Simulation summary

| compound | space group | case | method | remark | result |
|---|---|---|---|---|---|
| Pb at the Σ9 (221)[1-10] symmetric tilt grain boundary in fcc Cu | - | one solute atom per 0.77 nm² | PBEsol | the same calculation in r2SCAN missed its lab check | segregation energy from a substitutional site in bulk Cu (negative if bound) (most stable site) -0.58 eV |
| the reaction Al(Me-amd)(CH3)2* → Al(CH3)2* + Me-amd* on Ni(111) | - | Me-amd: N,N'-dimethylacetamidinate | rev-vdW-DF2 | this method puts whole depositions too far uphill | reaction energy (each species adsorbed separately) 0.19 eV |
| an O vacancy in amorphous Ga-Zn oxide (Ga:Zn = 5:1) | - | 174-atom sample no. 2, Fermi level at the conduction band minimum, against ½O2 | HSE06 (relaxed in HSE06) | a learned potential made the glass; not checked against measurements | lowest formation energy plus long-range migration barrier (charge +2) 5.29 eV |
| the gas-phase dissociative ionization e⁻ + BH2(OiPr) → BH2⁺ + OiPr + 2 e⁻ | - | - | r²SCAN-D4//ωB97X-D3(BJ) | not checked against measurements | thermochemical threshold energy at 0 K 14.30 eV |
| cubic nickel monoaluminide | Pm-3m, #221 | freestanding [111]-oriented nanowire, 1.07 nm in diameter,, 38 atoms per unit cell, composition Al19Ni19 | r2SCAN | - | mean change in bond length on relaxing from the ideal cut -1.2 %; largest distance between nuclei across the wire 9.2 Å |
| a-InGaZnO4 (cooling rate 270 K/ps) | - | O atom (bonded to 2 In and 1 Ga at 1.82 to 2.20 Å), defect-free, melt-quenched sample 2 | r²SCAN with semicore states | such values missed their lab check; a learned potential made the glass | quadrupole coupling C_Q of ¹⁷O 5.57 MHz |
| Mo(110)-(2×1)-O (θ = 1/2, 3-fold hollow sites) | - | surface Mo atom (bonded to 2 O and 10 Mo, and to N of the adsorbate; 0.9 Å below the adsorbate-free surface's top heavy atom) beside intact adsorbed NMe3, adsorbate coverage of 0.89 per nm² | r²SCAN ΔSCF on r²SCAN+rVV10 geometries | its lab check passed, but had no case like this | core-level Mo 3d5/2 binding energy (from the Fermi level, calibrated to one measured line) 228.40 eV; core-level Mo 3d5/2 binding-energy shift (relative to the substrate's own line) 0.51 eV; initial-state part of the Mo 3d5/2 shift (relative to the substrate's own line) 0.61 eV; final-state (screening) part of the Mo 3d5/2 shift (relative to the substrate's own line) -0.10 eV |
| reaction WH5(g) + e⁻ → WH4⁺(g) + H(g) + 2e⁻ | - | - | r²SCAN-D4//ωB97X-D3(BJ) | not checked against measurements | thermochemical threshold energy at 0 K 11.34 eV |
| a free-standing (011) film of 7 cation layers cut from monoclinic (P21/c) ZrO2 | - | bare | r²SCAN+rVV10 | not checked against measurements | surface energy (mean of both faces) 1.95 J/m2; energy relative to the bulk monoclinic (P21/c) phase 659.6 meV per cation; magnitude of the difference between its faces' vacuum levels 0.39 eV |
| the C54 TiSi2(001) / 11.9 N atoms per nm² / C54 TiSi2(001) junction | - | listed from the bottom up, close-packed rows parallel, with a the shortest axis and c the longest | LAK + Landauer transport | the same calculation in r2SCAN missed its lab check on sharp joins of pure metals; an idealized interface | specific resistance 3.58 fΩ m²; mean electron reflection probability 66.0 %; Landauer conductance per area 0.1843 ×10¹⁵ S/m² |
| α-cristobalite SiO2(101) with 4.9 single silanols per nm² | - | etch step (*O)2Si(OH)2 + HF(g) → (*O)SiF(OH)2 + *OH (HF breaking the Si-O back bond; once the site has reacted with 1 H2O), 1.63 nm² cell | r²SCAN+rVV10 | - | length of the new Si-F bond in the product 1.58 Å; length of the new O-H bond in the product 0.96 Å |
| Si–C bond cleavage in Si(OH)3-CH2SiH3 (SiC or SiCO cluster model) via acid hydrolysis with H3O⁺ in water | - | 1 further explicit water, etchant at 1 mol/L, dissociative path | DLPNO-CCSD(T)/CBS//B3LYP-D4 plus ωB97M-V/SMD solvation | this method missed its lab check; no saddle was found, so a constrained structure stands in for it; with so few waters the separated reactants lie too high, so the etchant seems too reactive | Gibbs energy of the second transition state relative to the separated reactants (Si-C breaks, 25 °C) 143.6 kJ/mol; Gibbs energy of the third transition state relative to the separated reactants (Si-O forms, 25 °C) 118.2 kJ/mol |
| self-trapped-hole peroxide state (q = +2) in a-In-Ga-Zn-O with In:Ga:Zn = 2:1:3 | - | - | HSE06 (relaxed in HSE06) | a learned potential made the glass; not checked against measurements, and a related check on crystals missed | standard deviation over sites at the top of the valence band of the effective correlation energy U 0.24 eV |
| amorphous In-Ga-Zn oxide (In:Ga:Zn = 3:1:1) | - | O atom (bonded to 3 In at 2.05 to 2.14 Å), defect-free, quenched sample 3 | r2SCAN | such values missed their lab check; a learned potential made the glass | quadrupole coupling C_Q of ¹⁷O 4.78 MHz; field-gradient asymmetry η 0.68 |
| gas-phase dissociation Ni(OH)(Me-amd)⁻ → Ni(OH) + Me-amd⁻ | - | Me-amd: N,N'-dimethylacetamidinato | ωB97M-V//ωB97X-D3(BJ) | not checked against measurements; the double hybrid and the other functionals disagree | dissociation energy at 0 K 2.82 eV |
| gas-phase dissociation SiCl2(OSiMe3)⁻ → SiCl2 + OSiMe3⁻ | - | - | ωB97M-V//ωB97X-D3(BJ) | not checked against measurements | dissociation energy at 0 K 3.49 eV |